DFT results

v2-sregTM predicts that intermetallic Co₂PtNi₉ in P4/mmm has a total magnetic moment per atom of 0.82 μ_B/atom.